Computed values

r2SCAN predicts that TiFe3Rh4 (space group P4/mmm) has a volume of 13.7 Å^3/atom.
r2SCAN gives SnAu$_2$Cu$_2$ (space group P4/mbm) a volume of 16.7 Å^3/atom.